{"formula": "EuLu2Se4", "sg": "Pnma", "xc": "PBE+U", "volume [A^3/atom]": 26.8}
{"formula": "lithium niobate (LiNbO3)", "sg": "No. 160", "xc": "PBE", "a [Å]": 5.554, "c [Å]": 7.121, "mass per unit volume [g/cm3]": 3.871, "avg. NN distance rNN [Å]": 1.899, "shortest interatomic distance involving Nb [Å]": 1.871, "observed": "LiNbO3 (trigonal 3m, R3c): density = 4.64 g/cm³ (single crystal)"}